{"compound": "Si(110) surface with all other sites capped by H", "system": "band of the Si-H stretch of SiH bonded to three Si (one mode per cell) at the reacting site after the step GeH4(g) → GeH3* + H* (at two bonded surface atoms (bare Si and bare Si)), 1.3 nm² surface cell", "method": "GGA-PBEsol", "remark": "the product may have lower forms", "mean length of the bonds involved in the stretch [angstrom]": 1.509}